According to PBEsol, the (11-20) surface of trigonal FeNiCu (P3m1, no. 156) (5.0 Å thick film) has a γ_surf of 2.43 J/m^2.

According to SevenNet-l3i5 (machine-learned potential), monoclinic Rb2Cd8AsP5 (P2/m, no. 10) has a bulk modulus of 30 GPa.